When Nb15Co (Cmmm) (ε_[010] = +1.6%, uniaxial) is calculated with PBEsol, the computed band gap is 0.0 eV.
We ran MACE-MPA-0 (machine-learned potential) on Fe6PtPd (C2/m) (C2/m ordering) and found that its E_f is 0.0 eV per atom.